Computed values

rev-vdW-DF2 run on adlayer of cod molecules on the (0001) surface of ruthenium, 1.59 nm² cell, cod: 1,5-cyclooctadiene finished: WF at 0.6 per nm² = 4.30 eV, average Bader charge per adsorbate at a coverage of 0.6 nm⁻² = -0.37 e, WF at 1.3 per nm² = 3.68 eV, average Bader charge per adsorbate at a coverage of 1.3 nm⁻² = -0.54 e, WF at 1.9 per nm² = 3.24 eV, average Bader charge per adsorbate at a coverage of 1.9 nm⁻² = -0.60 e
RPBE//r2SCAN+rVV10 run on H adsorbed on clean Mo(110), coverage 14.3 nm⁻², 0.84 nm² cell (remark: r2SCAN+rVV10 missed its lab check on level shifts) finished: φ = 4.50 eV, change in surface work function compared with the surface before modification = 0.12 eV
RPBE//r2SCAN+rVV10 run on F adsorbed on clean Cu(111), coverage 4.6 nm⁻², 0.66 nm² cell (remark: r2SCAN+rVV10 missed its lab check on level shifts) finished: φ = 5.37 eV, change in surface work function compared with the surface before modification = 0.70 eV